DFT results

Compound	Symmetry	Case	Functional	Result
MgTeCl₆	P3̄1c, No. 163	-	G₀W₀@r2SCAN	calculated G₀W₀ quasiparticle gap to which the spectrum is aligned 4.82 eV; quasi-particle gap from single-shot GW 4.82 eV
KBa₃SnSb	Pmc2₁, No. 26	gap: G0W0, wavelength: 1064, thickness: 500	G₀W₀@r2SCAN	calculated G₀W₀ quasiparticle gap to which the spectrum is aligned 0.77 eV; quasi-particle gap from single-shot GW 0.77 eV
Li₃PO₂S₂	P2₁/c, No. 14	gap: G0W0, wavelength: 237, thickness: 500	G₀W₀@r2SCAN	calculated G₀W₀ quasiparticle gap to which the spectrum is aligned 6.17 eV
double perovskite Ca₂TiSiO₆	-	-	G₀W₀@r2SCAN	calculated G₀W₀ quasiparticle gap to which the spectrum is aligned 4.71 eV; quasi-particle gap from single-shot GW 4.71 eV
As₈O₁₁	P1, No. 1	-	G₀W₀@r2SCAN	calculated G₀W₀ quasiparticle gap to which the spectrum is aligned 4.16 eV; quasi-particle gap from single-shot GW 4.16 eV
PtSc₆Cl₁₀	P1̄, No. 2	gap: G0W0, wavelength: 589, thickness: 30	G₀W₀@r2SCAN	calculated G₀W₀ quasiparticle gap to which the spectrum is aligned 1.43 eV
RbB₅C	Pm, No. 6	gap: G0W0, wavelength: 1550, thickness: 500	G₀W₀@r2SCAN	calculated G₀W₀ quasiparticle gap to which the spectrum is aligned 2.20 eV
LiBaSb	P6₃/mmc, No. 194	-	G₀W₀@r2SCAN	calculated G₀W₀ quasiparticle gap to which the spectrum is aligned 1.64 eV; quasi-particle gap from single-shot GW 1.64 eV